## HCOOH* dissociation to HCOO* + H* on Cl/Ru(0001) with 5.9 Cl atoms/nm², 1.02 nm² of surface per periodic cell
harmonic transition-state theory on rev-vdW-DF2 results
remark: this method missed its lab check on clean surfaces' barriers
log10 of the forward rate constant in s⁻¹ (200 °C): 10.6
log10 of the forward rate constant in s⁻¹ (300 °C): 11.0
log10 of the forward rate constant in s⁻¹ (400 °C): 11.3
log10 of the backward rate constant in s⁻¹ (300 °C, per site at unit coverages): 4.9